Computed values

DFT (r2SCAN) predicts that Co2Fe5Mn (Pmmm, No. 47) (same cell size and shape as MnFe5Pd2) has a mean NN distance of 2.551 Å and a mean distance d_avg of the 14 nearest atoms from the Co site of 2.753 Å.
r²SCAN+D3(BJ)-ATM predicts that PtCu3Al (Imm2) (remark: doubtful: it includes the strain energy of another functional's geometry) has a formation energy of -0.4 eV atom⁻¹.